DFT results

low-density a-InGaZnO4 model with ρ = 4.75 g·cm⁻³, O atom (bonded to 1 In, 1 Ga and 1 Zn; to 2 In, 1 Ga and 1 Zn without the defect; 3.52 Å from the defect) at interstitial H (charge -1; as a hydroxyl; nearest metals Ga at 2.3 Å, In at 2.6 Å, Zn at 3.0 Å, Ga at 3.1 Å and In at 3.1 Å) / HSE06 on r²SCAN geometries (remark: such values missed their lab check; a learned potential made the glass; metals trap two of the electrons, and in HSE06 such forms are almost never as stable as charge +1) / ¹⁷O quadrupolar coupling constant C_Q 4.96 MHz